According to DFT (r2SCAN), CdZn2HgSeTe3 (Cm) has a volume of 30.2 A^3/atom.
At the DFT-PBEsol level, Cu2GaAlSe2S2 (P1) shows an electron band mass of 0.13 m_0.
According to HISS+SOC, Ta2GeB (P6_3/mmc) has a calculated electronic band gap of 0.00 eV.
At the PET-OMat-S (machine-learned potential) level, ScTaTiFe3 (I4/mmm) shows a bulk elastic modulus of 168 GPa.
According to hybrid DFT (HSE06), Ta2Nb2CN (P3m1) ((0001) in-plane biaxial strain of -1%) has a calculated electronic band gap of 0.00 eV.
At the LAK level, Ga2Al2N3P (P3m1) shows a volume of 13.1 A^3/atom.
At the hybrid DFT (HSE06) level, Sr2PdZn (R3m) shows a lowest zone-center optical phonon frequency (negative if imaginary) of 69.35 cm-1.
According to DFT (LDA), WRh4 (I4/mmm) has an average DOS within approximately ±0.2 eV of the Fermi level of 1.013 states/eV per atom.